Calculated properties

HSE12 gives a (11-20)-oriented KBiTe2 surface [R-3m, rhombohedral] (9.0 Å thick film) a calculated VBM–CBM gap of 2.24 eV.